Computed values

Compound  Symmetry  Case  Theory  Remark  Result  experiment
ordered Sn<sub>0.5</sub>Ge<sub>0.5</sub>  P6<sub>3</sub>mc, no. 186  -  DFT (PBE)  -  volume per atom 30 Å3/atom  -
CuO  -  free-standing 2D crystal, uniaxial ΔL/L<sub>0</sub> = +2.4% along the in-plane direction orthogonal to a shortest lattice vector  DFT (PBEsol)  doubtful  strain energy 3.827 meV atom⁻¹  -
Pb3ZrTi2O9  Pm  +2.4% biaxial strain in the (001) plane  DFT (PBEsol)  -  hole effective mass m<sub>h</sub>* harmonically averaged over directions 0.572 m_0; strain energy 8.440 meV atom⁻¹; avg. in-plane stress (+ = tension) 4.455 GPa  -
Sc<sub>5</sub>AlN<sub>6</sub>  R32, no. 155  -  DFT (r2SCAN)  -  computed smallest direct gap 2.084 eV  -
PbSiCSn  P3m1  -  DFT (PBE)  -  volume per atom 23 Å3/atom  -
Be<sub>2</sub>Zn<sub>3</sub>Se<sub>2</sub>Te<sub>3</sub>  R3m, no. 160  -  PBEsol+U  -  hole effective mass m<sub>h</sub>* harmonically averaged over directions 0.286 m_0  -
zincblende GeC  F-43m, no. 216  -  DFT (PBE)  -  lattice parameter a 4.606 Å; mass per unit volume 5.755 g/cm³; mean nearest-neighbour distance 1.994 Å  -
TaWS<sub>3</sub>Se  P3m1, no. 156  +0.5% (0001) biaxial strain  DFT (PBE)  -  density of states within about 0.2 eV of the Fermi energy 0.407 states/eV per atom  -
Sc5Ga2N7  R-3m  +1.5% biaxial strain in the (0001) plane  PET-OMat-S+D3(BJ) (machine-learned potential)  -  volume per atom 11 Å3/atom  -
Rb<sub>4</sub>FeSbCl<sub>12</sub>  P4/mmm, no. 123  -1% (001) biaxial strain  DFT (LDA)  -  density of states within about 0.4 eV of the Fermi energy 0.274 states/eV per atom; spin polarization near E<sub>F</sub> 14.84 %; max. atomic spin moment m<sub>s</sub> 3.849 Bohr magnetons  -
K<sub>2</sub>MnV<sub>2</sub>O<sub>7</sub>  P-42<sub>1</sub>m, no. 113  -  PBE+U  -  max. atomic spin moment m<sub>s</sub> 4.550 Bohr magnetons  -
Cu2ScGaO4  P-3m1  -  RPBE  -  frequency of the lowest Γ-point optical mode (negative values denote imaginary frequencies) 49.69 cm-1  -
NbOBrI  -  sheet  DFT (PBEsol)  -  computed band-gap energy 0.8 eV  -
YNiBi  F-43m, no. 216  keeping the YPtBi lattice  DFT (PBEsol)  -  shear modulus (VRH average) 35.10 GPa; isotropic Young's modulus in the Voigt–Reuss–Hill (VRH) scheme 85.77 GPa; C<sub>11</sub> 111.7 GPa; C<sub>12</sub> 21.23 GPa; C<sub>44</sub> 29.61 GPa; max. atomic spin moment m<sub>s</sub> 0.000 Bohr magnetons  -
SrCd<sub>4</sub>La  F-43m, no. 216  -  PET-MAD-S 1.6 (machine-learned potential)  -  formation enthalpy -0.4 eV per atom  -
MoTiCN  Pm  on the lattice of CrTiCN  DFT (r2SCAN)  -  density of states within about 0.4 eV of the Fermi energy 0.279 states/eV per atom  -
β-cristobalite SiO2  I-42d  -  PBE+D3(BJ)  -  formation enthalpy -2.8 eV per atom  SiO2 (alpha quartz, P3121): formation enthalpy = -910.94 kJ/mol
Al<sub>3</sub>Zn  Pm-3m, no. 221  -  AM05  -  density of states within about 0.2 eV of the Fermi energy 0.354 states/eV per atom; mean magnitude of the group velocity on the Fermi surface 14.59 10⁵ m/s  -
W<sub>2</sub>Nb<sub>2</sub>SSe<sub>7</sub>  P3m1, no. 156  -  PBE+D3(BJ)  doubtful  density of states within about 0.4 eV of the Fermi energy 0.387 states/eV per atom  -
InGa4AlAs6  P3m1  -  DFT (PBE)  -  formation enthalpy -0.3 eV per atom  -
KScCd2F8  Cm  +0.75% uniaxial strain along [010]  MACE-MPA-0 (machine-learned potential)  -  volume per atom 19 Å3/atom  -
PbZnSSe  P3m1, no. 156  under 4 GPa pressure  WC  -  hole effective mass m<sub>h</sub>* harmonically averaged over directions 0.602 m_0  -
Pt2GeSi  Pmma  +3% biaxial strain in the (001) plane, other dimensions held  DFT (PBE)  -  density of states within about 0.2 eV of the Fermi energy 0.217 states/eV per atom; strain energy 24.86 meV atom⁻¹; avg. in-plane stress (+ = tension) 8.028 GPa  -
In<sub>5</sub>AlP<sub>6</sub>  Cm, no. 8  -  MACE-MPA-0 (machine-learned potential)  -  volume per atom 26 Å3/atom  -
BaCaLuAsO<sub>6</sub>  P4<sub>2</sub>/mmc, no. 131  -  HSE06@PBE  -  computed band-gap energy 4.9 eV  -
Ni6AuCu2Sn3  P-3m1  -  DFT (PBEsol)  -  computed band-gap energy 0.0 eV  -
LaAg<sub>2</sub>Al<sub>3</sub>  P6/mmm, no. 191  -  DFT (r2SCAN)  -  volume per atom 20 Å3/atom  -
TiCoAg<sub>2</sub>Al<sub>2</sub>  Amm2, no. 38  -  PET-OMat-S (machine-learned potential)  doubtful: it relaxed to a cell whose proportions differ from the given one's by over 8%  formation enthalpy -0.1 eV per atom  -
Mo<sub>2</sub>W<sub>2</sub>Se<sub>7</sub>Te  P3m1, no. 156  -  PBE+D3(BJ)  -  volume per atom 20 Å3/atom  -
Ag<sub>3</sub>FBr<sub>2</sub>  P-3m1, no. 164  -  RPBE  -  C<sub>13</sub> 29.65 GPa; C<sub>33</sub> 30.30 GPa; C<sub>44</sub> 8.31 GPa  -
LaBiFe<sub>2</sub>O<sub>6</sub>  R3, no. 146  -1% (0001) biaxial strain  SevenNet-0 (machine-learned potential)  -  volume per atom 13 Å3/atom  -
ZrWC  P3m1, no. 156  (11-20) in-plane biaxial strain of -2.25%, no out-of-plane cell relaxation  DFT (r2SCAN)  -  density of states within about 0.2 eV of the Fermi energy 0.366 states/eV per atom; mean magnitude of the group velocity on the Fermi surface 2.383 10⁵ m/s; strain energy 27.43 meV atom⁻¹; avg. in-plane stress (+ = tension) -14.05 GPa  -